Computed values

| crystal | symmetry | system | method | theoretical smallest direct gap [eV] | measured |
|---|---|---|---|---|---|
| phosphorus (P) | No. 166 | +2.4% strain along [0001], no Poisson relaxation | PBE0 | 4.874 | unstrained P (black, Cmce): band gap 0.31 eV (electrical and photoconductivity measurements) |
| Cl4 S2 Sc4 Se1 Te1 | No. 8 | - | HSE06+D3 | 1.783 | - |
| ordered In0.75Al0.25As | No. 8 | - | r²SCAN | 0.624 | - |
| carbon disulfide (CS2) | No. 136 | - | r2SCAN+D3(BJ) | 3.166 | - |